DFT results

Within DFT (PBE), TlInClBr [P4mm] (-1% uniaxial strain along [001]) is found to have a cell volume per atom of 31 Å³/atom.